Computed values

PET-MAD-S 1.6 (machine-learned potential) predicts that VNbP$_2$ in #26 (remark: without LO-TO splitting) has a highest-frequency Γ mode without LO–TO splitting of 388 cm⁻¹.
PET-MAD-S 1.6 (machine-learned potential) predicts that ScGaN2 in Cm (remark: without LO-TO splitting) has a highest-frequency Γ mode without LO–TO splitting of 705 cm⁻¹.
PET-MAD-S 1.6 (machine-learned potential) gives Ti$_7$In in #225 (remark: without LO-TO splitting) a highest-frequency Γ mode without LO–TO splitting of 235 cm⁻¹.
rVV10 predicts that GeAsSe in #52 (+2.25% uniaxial strain along [010], other dimensions held) (remark: without LO-TO splitting) has a highest-frequency Γ mode without LO–TO splitting of 289 cm⁻¹.